Calculated properties

With r2SCAN meta-GGA, we obtain for MoCr6V5Ge4 in C2 a density ρ of 7.856 g/cm^3, a mean distance to the closest neighbouring atom of 2.379 angstrom, an a-axis lattice constant of 11.41 angstrom, a b of 6.565 angstrom, a c of 6.573 angstrom and a lattice parameter β (conventional cell) of 125.1 °.
With DFT (PBEsol), we obtain for Al6Cu2IrCo5 in Pm a density ρ of 7.286 g/cm^3, a mean distance to the closest neighbouring atom of 2.483 angstrom, an a-axis lattice constant of 4.614 angstrom, a b of 2.696 angstrom, a c of 14.31 angstrom and a lattice parameter β (conventional cell) of 96.43 °.